| compound | space group | theory | remark | result |
|---|---|---|---|---|
| AlLa₃C₃ | Pmma, orthorhombic | r2SCAN | - | ratio of the second-greatest to the greatest of the three principal plasma energies 1; share of sunlight that a flat surface absorbs 55 %; transmittance of daylight through a film 10 nm thick 42 %; plasmonic quality −ε1/ε2 at 633 nm 0.06; reflectance at 633 nm 47 %; contrast of the reflectance between polarisations at 633 nm 8 points |
| antiperovskite La3AlN | Pm-3m | r2SCAN | - | ratio of the second-greatest to the greatest of the three principal plasma energies 1; share of sunlight that a flat surface absorbs 45 %; transmittance of daylight through a film 10 nm thick 32 %; plasmonic quality −ε1/ε2 at 633 nm 0.48; reflectance at 633 nm 62 %; contrast of the reflectance between polarisations at 633 nm 0 points |
| RhCuGa2 | Cmme | r2SCAN | - | ratio of the second-greatest to the greatest of the three principal plasma energies 0.88; share of sunlight that a flat surface absorbs 45 %; transmittance of daylight through a film 10 nm thick 18 %; plasmonic quality −ε1/ε2 at 633 nm 0.00; reflectance at 633 nm 56 %; contrast of the reflectance between polarisations at 633 nm 6 points |
| Al₃Zr₅N | P6₃/mcm, hexagonal | r2SCAN | - | ratio of the second-greatest to the greatest of the three principal plasma energies 0.46; share of sunlight that a flat surface absorbs 44 %; transmittance of daylight through a film 10 nm thick 26 %; plasmonic quality −ε1/ε2 at 633 nm 0.07; reflectance at 633 nm 54 %; contrast of the reflectance between polarisations at 633 nm 3 points |
| Bi₂InSr | P4/mmm, tetragonal | r2SCAN | - | ratio of the second-greatest to the greatest of the three principal plasma energies 1; share of sunlight that a flat surface absorbs 24 %; transmittance of daylight through a film 10 nm thick 27 %; plasmonic quality −ε1/ε2 at 633 nm 1.15; reflectance at 633 nm 76 %; contrast of the reflectance between polarisations at 633 nm 18 points |
| Sn₂AgSb₃ | Cc, monoclinic | r2SCAN | only rough, in a semimetal | ratio of the second-greatest to the greatest of the three principal plasma energies 0.67 |
| Y₂RaO₂ | I4/mmm, tetragonal | r2SCAN+rVV10 | - | ratio of the second-greatest to the greatest of the three principal plasma energies 1; share of sunlight that a flat surface absorbs 57 %; transmittance of daylight through a film 10 nm thick 60 %; plasmonic quality −ε1/ε2 at 1550 nm 0.06; reflectance at 1550 nm 59 %; contrast of the reflectance between polarisations at 1550 nm 4 points |
| β-molybdenum diboride | - | r2SCAN | - | ratio of the second-greatest to the greatest of the three principal plasma energies 0.75; share of sunlight that a flat surface absorbs 43 %; transmittance of daylight through a film 10 nm thick 28 %; plasmonic quality −ε1/ε2 at 633 nm 0.03; reflectance at 633 nm 49 %; contrast of the reflectance between polarisations at 633 nm 19 points |
| FeW | Pm3̄m, cubic | r2SCAN | - | ratio of the second-greatest to the greatest of the three principal plasma energies 1; share of sunlight that a flat surface absorbs 38 %; transmittance of daylight through a film 10 nm thick 25 %; plasmonic quality −ε1/ε2 at 633 nm 0.00; reflectance at 633 nm 52 %; contrast of the reflectance between polarisations at 633 nm 0 points |
| Ti2CuSb3 | P-4m2 | r2SCAN+rVV10 | - | ratio of the second-greatest to the greatest of the three principal plasma energies 1; share of sunlight that a flat surface absorbs 47 %; transmittance of daylight through a film 10 nm thick 23 %; plasmonic quality −ε1/ε2 at 1064 nm 0.00; reflectance at 1064 nm 55 %; contrast of the reflectance between polarisations at 1064 nm 5 points |
| Ga₃Ni₂La₃ | Cmcm, orthorhombic | r2SCAN | - | ratio of the second-greatest to the greatest of the three principal plasma energies 0.75; share of sunlight that a flat surface absorbs 39 %; transmittance of daylight through a film 10 nm thick 25 %; plasmonic quality −ε1/ε2 at 633 nm 0.14; reflectance at 633 nm 56 %; contrast of the reflectance between polarisations at 633 nm 6 points |
| AuCu₅ | Cmmm, orthorhombic | r2SCAN | - | ratio of the second-greatest to the greatest of the three principal plasma energies 0.97; share of sunlight that a flat surface absorbs 20 %; plasmonic quality −ε1/ε2 at 1064 nm 6.59; reflectance at 1064 nm 96 %; contrast of the reflectance between polarisations at 1064 nm 0 points |
| InIrLi₂ | F4̄3m, cubic | r2SCAN | - | ratio of the second-greatest to the greatest of the three principal plasma energies 1; share of sunlight that a flat surface absorbs 31 %; transmittance of daylight through a film 10 nm thick 32 %; plasmonic quality −ε1/ε2 at 350 nm 0.47; reflectance at 350 nm 49 %; contrast of the reflectance between polarisations at 350 nm 0 points |